{"formula": "wurtzite ZnO", "sg": "P63mc", "case": "(10-10) surface, 11.2 Å film", "xc": "HSE06@PBE", "calculated band gap [eV]": 2.57, "experimental value": "bulk ZnO (wurtzite, P63mc): band gap 3.37 eV (bulk)"}